Relaxed structures from a DFT study of N on B's site at the perfect screw dislocation in BN (F-43m)

They can include metastable forms and reference structures, such as a clean host or a free molecule. Learned potentials proposed many of the starting structures, and made any amorphous part.

The defect in the dipole's cell (B287N289), relaxed in r2SCAN:
576
Lattice="13.5706 -12.5353 1.2763 13.1723 12.5353 -1.2763 0 0 10.2107" pbc="T T T"
N 7.859 5.99 -0.606
B 9.35 6.489 -0.482
N 9.368 8.045 -0.457
N 10.83 3.845 -0.357
N 12.11 5.901 -0.361
N 16.82 6.036 -0.356
B 18.292 6.56 -0.433
N 15.315 3.94 -0.274
B 12.288 4.454 -0.325
B 16.798 4.475 -0.329
N 14.234 6.671 -0.301
N 13.906 8.071 -0.291
B 10.851 8.567 -0.344
B 15.343 8.658 -0.28
N 10.847 10.13 -0.254
N 13.871 1.83 -0.156
B 15.324 2.367 -0.19
N 15.285 10.201 -0.199
B 12.301 10.665 -0.17
N 12.475 -0.287 0.031
N 16.867 -0.231 0.024
B 9.5 0.193 0.008
B 25.087 0.217 0.012
B 2.739 0.283 0.023
B 13.913 0.26 -0.016
B 16.921 -1.806 0.194
N 8.149 -0.389 0.246
B 7.046 0.386 0.243
N 2.702 1.849 0.168
N 11.05 -2.399 0.253
B 4.152 2.397 0.251
N 4.15 3.951 0.341
B 19.943 -3.902 0.511
N 19.941 -2.337 0.462
B 8.088 -1.859 0.481
N 7.12 1.861 0.506
B 22.021 2.331 0.485
N 22.013 3.894 0.514
B 5.627 4.474 0.459
B 7.116 6.532 0.604
B 6.589 -3.896 0.765
N 6.58 -2.334 0.813
B 21.454 -1.862 0.795
N 20.501 1.865 0.771
B 8.637 2.328 0.79
N 8.617 3.885 0.764
B 19.017 4.479 0.819
N 19.029 6.031 0.798
N 5.106 -4.414 0.863
N 17.534 3.957 0.936
B 10.101 4.405 0.858
N 10.061 5.963 0.859
N 14.643 6.06 0.935
B 11.564 6.463 0.867
N 11.598 8.047 0.936
N 21.522 -0.387 1.03
B 20.419 0.387 1.033
B 17.53 2.401 1.025
N 13.094 3.92 0.99
B 14.552 4.443 0.969
B 16.108 6.564 0.954
N 16.065 8.125 0.97
B 13.056 8.571 1.014
B 3.567 -1.795 1.084
N 11.656 1.799 1.078
N 16.076 1.858 1.108
B 13.11 2.351 1.074
N 13.062 10.14 1.073
B 14.515 10.703 1.12
N 25.847 -0.3 1.246
N 10.29 -0.318 1.343
N 14.67 -0.258 1.3
N 3.5 -0.231 1.253
N 19.066 -0.204 1.296
B 0.542 0.249 1.293
B 11.716 0.23 1.265
B 22.876 0.191 1.266
B 4.923 0.327 1.333
B 16.109 0.287 1.254
B 14.708 -1.827 1.433
N 11.859 -10.743 1.474
B 13.315 -10.2 1.474
N 13.254 -2.371 1.47
N 17.687 -2.325 1.55
B 10.302 -1.876 1.526
N 4.9 1.879 1.526
N 13.298 -8.632 1.555
B 14.766 -8.092 1.561
N 14.761 -6.528 1.588
B 11.802 -6.034 1.633
B 16.233 -5.991 1.612
N 11.799 -4.474 1.605
N 16.229 -4.427 1.589
B 13.267 -3.935 1.55
B 17.705 -3.897 1.63
B 19.157 -1.795 1.581
N 22.798 1.777 1.602
B 10.329 -8.124 1.688
N 10.324 -6.564 1.709
N 8.842 -2.418 1.702
B 6.359 2.41 1.708
N 19.199 -6.509 1.758
B 8.837 -3.949 1.774
N 6.375 3.944 1.784
N 20.695 -4.446 1.872
B 21.26 4.44 1.878
B 7.342 -5.998 1.951
N 7.341 -4.442 1.958
N 19.762 3.947 2.047
B 7.87 4.437 1.952
N 7.859 5.992 1.954
B 22.197 -3.956 2.053
N 22.206 -2.422 2.126
B 19.738 2.411 2.121
B 9.349 6.493 2.075
B 18.287 6.56 2.126
N 9.369 8.047 2.096
B 4.361 -3.884 2.204
N 9.424 1.778 2.228
N 10.872 3.887 2.197
B 12.348 4.426 2.231
B 16.792 4.477 2.223
N 12.345 5.982 2.2
N 16.812 6.036 2.204
B 13.796 6.535 2.231
B 10.849 8.567 2.204
N 4.33 -2.319 2.281
B 23.668 -1.885 2.3
B 5.797 -1.788 2.25
N 18.276 1.882 2.304
B 10.891 2.321 2.277
N 15.312 3.955 2.266
N 13.816 8.082 2.264
B 15.296 8.628 2.276
N 10.849 10.128 2.296
N 13.872 1.831 2.395
B 15.323 2.375 2.357
N 15.269 10.188 2.353
B 12.301 10.669 2.381
N 1.298 -0.267 2.529
N 23.66 -0.323 2.486
N 5.699 -0.203 2.533
B 13.914 0.26 2.535
B 18.292 0.325 2.497
N 12.476 -0.287 2.584
N 16.866 -0.23 2.577
B 9.507 0.198 2.561
B 25.087 0.218 2.563
B 2.74 0.284 2.577
N 14.07 -10.717 2.708
B 15.523 -10.17 2.744
B 12.504 -1.853 2.723
B 16.921 -1.805 2.747
N 2.702 1.849 2.721
B 11.093 -10.222 2.826
N 15.51 -8.606 2.827
N 14.012 -4.45 2.838
B 15.481 -3.912 2.832
N 11.051 -2.398 2.806
N 15.463 -2.344 2.753
N 8.154 -0.384 2.798
B 7.051 0.39 2.797
B 4.153 2.398 2.805
N 11.077 -8.651 2.906
B 12.551 -8.116 2.864
B 16.978 -8.066 2.882
N 12.545 -6.552 2.888
N 16.976 -6.507 2.911
B 14.018 -6.014 2.864
B 11.056 -3.954 2.893
N 4.151 3.951 2.894
B 9.581 -6.033 3.032
B 18.455 -5.981 2.987
N 9.581 -4.484 3.008
N 18.454 -4.419 2.966
N 19.941 -2.336 3.015
B 8.09 -1.856 3.034
B 22.021 2.33 3.037
B 5.629 4.476 3.012
B 19.943 -3.901 3.064
N 7.126 1.866 3.059
N 22.013 3.893 3.066
N 8.091 -6.54 3.159
B 7.118 6.533 3.159
B 6.588 -3.895 3.32
B 21.454 -1.861 3.347
N 20.5 1.865 3.323
B 8.647 2.334 3.344
N 8.634 3.894 3.316
N 5.104 -4.414 3.42
N 6.58 -2.333 3.368
B 10.125 4.412 3.414
B 19.013 4.478 3.372
N 10.116 5.97 3.395
N 19.024 6.03 3.352
N 13.1 3.91 3.549
N 17.53 3.957 3.488
B 14.564 4.451 3.541
N 14.566 6.013 3.501
B 11.597 6.497 3.46
B 16.045 6.55 3.494
N 11.597 8.057 3.496
N 16.037 8.11 3.518
B 3.557 -1.804 3.637
N 21.522 -0.387 3.583
B 20.418 0.387 3.586
N 11.66 1.801 3.632
B 13.116 2.345 3.63
B 17.528 2.402 3.578
B 13.061 8.596 3.557
N 13.054 10.157 3.634
N 16.075 1.862 3.659
B 14.509 10.704 3.674
N 25.847 -0.298 3.795
N 3.497 -0.235 3.806
N 19.066 -0.204 3.849
B 11.717 0.229 3.818
B 22.876 0.191 3.818
B 0.542 0.251 3.845
B 16.108 0.29 3.805
N 10.292 -0.317 3.896
N 14.67 -0.257 3.853
B 4.922 0.324 3.886
N 11.858 -10.742 4.026
B 13.315 -10.199 4.026
N 13.254 -2.371 4.023
B 14.708 -1.827 3.986
N 13.298 -8.632 4.108
B 14.766 -8.092 4.113
N 14.761 -6.528 4.141
N 16.229 -4.426 4.142
B 13.267 -3.935 4.103
N 17.687 -2.324 4.103
B 10.303 -1.876 4.079
B 19.157 -1.795 4.134
N 4.902 1.878 4.078
B 10.329 -8.125 4.241
B 11.803 -6.034 4.186
B 16.233 -5.991 4.165
N 11.799 -4.474 4.158
B 17.705 -3.896 4.183
N 22.798 1.777 4.155
N 10.324 -6.564 4.262
N 19.199 -6.509 4.312
B 8.837 -3.949 4.327
N 8.842 -2.418 4.255
B 6.363 2.411 4.261
N 6.381 3.945 4.335
N 20.696 -4.445 4.425
B 21.259 4.439 4.43
B 7.34 -5.998 4.504
N 7.34 -4.442 4.511
B 7.88 4.439 4.504
N 7.877 5.994 4.5
B 22.198 -3.954 4.606
N 19.76 3.947 4.6
B 9.372 6.498 4.627
N 9.373 8.048 4.649
N 22.207 -2.421 4.679
B 19.737 2.411 4.674
N 16.784 6.033 4.75
B 18.271 6.558 4.673
B 4.345 -3.893 4.754
N 4.321 -2.326 4.833
B 5.792 -1.792 4.802
N 9.425 1.78 4.78
B 10.893 2.32 4.832
N 10.875 3.888 4.751
N 15.314 3.941 4.832
B 12.35 4.422 4.793
B 16.783 4.474 4.778
N 12.345 5.985 4.768
B 13.812 6.524 4.796
N 13.814 8.083 4.821
B 10.848 8.574 4.764
B 15.284 8.623 4.828
B 23.669 -1.884 4.853
N 18.275 1.883 4.857
B 15.324 2.374 4.915
N 10.848 10.131 4.852
N 15.265 10.187 4.906
B 12.3 10.675 4.936
N 23.661 -0.323 5.038
B 18.291 0.325 5.05
N 13.873 1.828 4.95
N 1.298 -0.266 5.081
N 12.476 -0.287 5.137
N 5.697 -0.206 5.085
N 16.865 -0.228 5.13
B 9.507 0.197 5.114
B 25.086 0.219 5.116
B 2.738 0.283 5.129
B 13.914 0.259 5.089
N 14.07 -10.716 5.261
B 15.524 -10.17 5.297
N 15.463 -2.344 5.306
B 12.504 -1.853 5.276
B 16.92 -1.804 5.3
N 8.153 -0.384 5.35
B 7.049 0.388 5.349
N 2.703 1.849 5.273
B 11.093 -10.222 5.378
N 15.511 -8.606 5.379
B 12.551 -8.116 5.417
B 16.978 -8.066 5.434
N 12.546 -6.552 5.441
B 14.018 -6.014 5.416
N 14.012 -4.45 5.391
B 11.056 -3.955 5.445
B 15.481 -3.912 5.385
N 11.051 -2.399 5.358
B 4.154 2.397 5.357
N 4.152 3.951 5.446
N 11.077 -8.651 5.459
N 16.976 -6.507 5.464
B 18.455 -5.981 5.54
N 18.455 -4.419 5.518
B 9.58 -6.034 5.584
N 9.581 -4.485 5.56
B 19.944 -3.901 5.617
N 19.942 -2.336 5.568
B 8.089 -1.857 5.586
N 7.125 1.864 5.611
B 22.021 2.33 5.59
N 22.013 3.893 5.619
B 5.631 4.475 5.563
N 8.09 -6.54 5.711
B 7.123 6.533 5.709
B 6.584 -3.898 5.871
N 6.576 -2.336 5.919
B 21.454 -1.861 5.9
N 20.5 1.865 5.876
B 8.646 2.333 5.897
N 8.633 3.893 5.867
B 19.012 4.478 5.924
N 10.114 5.97 5.947
N 19.021 6.029 5.899
N 5.093 -4.418 5.97
N 17.529 3.957 6.043
B 10.124 4.412 5.97
B 11.595 6.496 6.029
B 16.043 6.549 6.05
N 21.522 -0.386 6.136
B 20.418 0.387 6.138
B 17.527 2.402 6.132
N 13.099 3.909 6.103
B 14.563 4.451 6.103
N 14.565 6.013 6.091
N 11.596 8.056 6.053
N 16.036 8.11 6.071
B 13.061 8.595 6.106
B 3.552 -1.807 6.189
N 11.659 1.8 6.185
N 16.074 1.863 6.217
B 13.115 2.344 6.185
N 13.054 10.156 6.19
B 14.509 10.703 6.226
N 10.291 -0.318 6.448
N 14.67 -0.257 6.407
N 25.846 -0.295 6.351
N 3.495 -0.237 6.358
N 19.066 -0.204 6.402
B 11.717 0.228 6.371
B 22.877 0.191 6.372
B 0.542 0.252 6.399
B 4.92 0.322 6.438
B 16.108 0.29 6.36
B 14.708 -1.827 6.539
N 11.858 -10.742 6.579
B 13.315 -10.199 6.579
N 13.254 -2.371 6.576
B 10.302 -1.877 6.631
N 4.9 1.876 6.63
N 13.298 -8.632 6.66
B 14.766 -8.092 6.666
N 14.761 -6.528 6.693
B 11.802 -6.034 6.739
B 16.233 -5.991 6.717
N 11.799 -4.475 6.711
N 16.229 -4.426 6.694
B 13.267 -3.935 6.656
B 17.705 -3.896 6.736
N 17.687 -2.324 6.655
B 19.157 -1.795 6.687
N 22.798 1.776 6.707
B 10.329 -8.125 6.794
N 10.324 -6.564 6.814
N 8.841 -2.418 6.807
B 6.36 2.409 6.813
N 19.202 -6.509 6.861
B 8.836 -3.949 6.878
N 6.377 3.943 6.886
N 20.697 -4.445 6.976
B 21.259 4.439 6.982
N 7.863 5.993 7.045
B 7.339 -5.999 7.053
N 7.338 -4.443 7.061
B 7.872 4.437 7.055
B 22.198 -3.954 7.161
N 22.207 -2.421 7.232
B 19.737 2.411 7.226
N 19.761 3.947 7.152
B 9.354 6.492 7.179
B 18.284 6.559 7.22
N 9.369 8.047 7.201
B 4.344 -3.894 7.304
N 9.422 1.778 7.332
N 10.869 3.887 7.304
B 16.789 4.476 7.332
N 12.339 5.981 7.33
N 16.807 6.036 7.296
B 10.848 8.567 7.322
N 4.32 -2.327 7.385
B 23.669 -1.885 7.409
B 5.791 -1.793 7.354
N 18.276 1.882 7.41
B 10.89 2.32 7.385
N 15.309 3.956 7.398
B 12.347 4.425 7.351
B 13.79 6.535 7.361
N 13.814 8.08 7.377
B 15.295 8.625 7.379
N 10.849 10.128 7.406
N 13.871 1.831 7.505
B 15.322 2.376 7.474
N 15.268 10.187 7.459
B 12.302 10.664 7.491
N 1.297 -0.266 7.634
N 23.661 -0.324 7.592
N 5.695 -0.208 7.637
B 13.914 0.26 7.643
B 18.292 0.324 7.602
N 12.475 -0.288 7.689
N 16.866 -0.23 7.682
B 9.505 0.196 7.667
B 25.087 0.217 7.67
B 2.738 0.283 7.681
N 14.07 -10.715 7.813
B 15.524 -10.17 7.849
B 12.504 -1.854 7.828
N 2.702 1.848 7.826
B 11.093 -10.223 7.932
N 15.511 -8.606 7.932
N 14.012 -4.45 7.943
B 15.481 -3.912 7.937
N 11.051 -2.399 7.911
N 15.463 -2.344 7.858
B 16.921 -1.805 7.852
N 8.151 -0.385 7.902
B 7.046 0.385 7.901
B 4.153 2.396 7.909
N 11.077 -8.651 8.012
B 12.551 -8.116 7.969
B 16.979 -8.066 7.986
N 12.545 -6.552 7.994
N 16.977 -6.507 8.016
B 14.018 -6.014 7.969
B 11.055 -3.955 7.998
N 4.151 3.95 7.998
B 9.58 -6.034 8.136
B 18.457 -5.982 8.091
N 9.58 -4.485 8.112
N 18.455 -4.42 8.07
N 19.942 -2.336 8.12
B 8.089 -1.858 8.138
B 22.021 2.33 8.143
B 5.628 4.474 8.115
B 19.944 -3.902 8.169
N 7.12 1.86 8.162
N 22.013 3.893 8.171
N 8.089 -6.54 8.262
B 7.119 6.532 8.26
B 6.587 -3.897 8.421
N 20.5 1.865 8.428
B 8.636 2.327 8.447
N 8.617 3.886 8.416
N 5.102 -4.416 8.519
N 6.579 -2.335 8.471
B 21.454 -1.861 8.453
B 10.101 4.405 8.52
B 19.016 4.478 8.475
N 10.062 5.965 8.475
N 19.027 6.03 8.452
N 17.534 3.957 8.594
B 11.565 6.46 8.613
B 16.104 6.562 8.589
N 11.594 8.047 8.61
N 16.064 8.122 8.616
B 13.056 8.564 8.649
B 3.556 -1.806 8.74
N 21.522 -0.386 8.688
B 20.419 0.387 8.691
N 11.654 1.797 8.736
B 13.109 2.35 8.739
B 17.529 2.4 8.683
N 13.09 3.917 8.658
B 14.549 4.443 8.678
N 14.629 6.055 8.666
N 16.076 1.858 8.768
N 13.063 10.136 8.753
B 14.515 10.701 8.779
N 25.848 -0.302 8.907
N 3.495 -0.236 8.91
B 11.715 0.228 8.922
B 22.876 0.191 8.925
B 16.109 0.287 8.912
N 10.289 -0.32 9
N 14.669 -0.258 8.959
N 19.066 -0.204 8.954
B 0.542 0.249 8.952
B 4.92 0.322 8.99
N 11.859 -10.743 9.133
B 13.315 -10.199 9.132
N 13.254 -2.371 9.128
B 14.708 -1.827 9.091
N 13.298 -8.632 9.213
B 14.766 -8.092 9.218
N 14.761 -6.528 9.246
N 16.229 -4.427 9.247
B 13.267 -3.935 9.208
N 17.687 -2.325 9.208
B 10.302 -1.877 9.183
B 19.157 -1.795 9.239
N 4.899 1.876 9.183
B 10.329 -8.125 9.346
B 11.802 -6.034 9.291
B 16.234 -5.991 9.27
N 11.799 -4.474 9.263
B 17.705 -3.897 9.288
N 22.798 1.777 9.26
N 10.324 -6.564 9.367
N 19.2 -6.51 9.414
B 8.836 -3.949 9.431
N 8.841 -2.419 9.359
B 6.357 2.408 9.365
N 6.373 3.942 9.44
N 20.695 -4.446 9.529
B 21.26 4.44 9.535
B 7.341 -5.998 9.606
N 7.34 -4.443 9.614
B 7.868 4.435 9.608
B 22.197 -3.956 9.713
N 19.762 3.947 9.705
N 22.206 -2.421 9.784
B 19.738 2.411 9.779
B 4.361 -3.887 9.852
N 4.329 -2.321 9.936
B 5.796 -1.79 9.906
N 9.41 1.763 9.885
B 10.871 2.31 9.934
B 23.668 -1.885 9.961
N 18.277 1.882 9.962
N 23.66 -0.323 10.144
N 1.298 -0.268 10.187
N 5.697 -0.206 10.189
B 18.292 0.324 10.155
N 14.07 -10.717 10.366
B 15.523 -10.171 10.402
N 15.463 -2.345 10.411
B 12.503 -1.853 10.381
B 11.093 -10.222 10.484
N 15.511 -8.607 10.484
B 12.551 -8.116 10.522
B 16.978 -8.067 10.539
N 12.545 -6.552 10.546
B 14.018 -6.014 10.522
N 14.012 -4.45 10.496
B 15.481 -3.912 10.49
N 11.077 -8.651 10.565
N 16.976 -6.508 10.568
B 18.456 -5.982 10.644
N 18.454 -4.42 10.623
B 11.055 -3.954 10.551
B 9.58 -6.033 10.689
N 9.581 -4.484 10.666
N 8.091 -6.54 10.816
